Simulation summary

| Crystal | Symmetry | System | Method | Remark | Defect formation enthalpy ΔH$_f$ [eV] |
|---|---|---|---|---|---|
| Ca$_2$CoPt$_3$Si$_4$ | P$\bar{4}$m2 | neutral Co-on-Pt antisite defect (5-fold site), 30-atom cell, from the pure elements | r²SCAN | - | 1.43 |
| Ga4P3As | P2221 | neutral P-on-As antisite, 32-atom cell, from the pure elements | GGA-PBEsol | - | -0.20 |
| Ga3B3NAs5 | P2 | neutral N interstitial, 24-atom cell, from the pure elements | r2SCAN+rVV10 | doubtful | 0.36 |
| RbCdInCl6 | P312 | neutral H interstitial, 27-atom cell, from the pure elements | HSE | - | 1.83 |
| TaRu$_2$Rh | P4/mmm | neutral Rh-on-Ta antisite defect, 32-atom cell, from the pure elements | GGA-PBEsol | - | 1.97 |
| Ba$_2$CdBi$_2$ | Cmc2$_1$ | neutral Cd vacancy defect, 30-atom cell, from the pure elements | PBEsol+D3 | doubtful: it includes the strain energy of another functional's geometry | 1.64 |
| Ca3Pt2Ga9 | C2/m | neutral Ga vacancy (5-fold site), 28-atom cell, from the pure elements | r²SCAN | - | 1.24 |
| RuRhPtAl$_3$ | Amm2 | neutral Al vacancy defect (next to 6 Al, 2 Pt, 4 Rh and 2 Ru), 24-atom cell, from the pure elements | PET-MAD-S 1.6 (machine-learned potential) | - | 2.96 |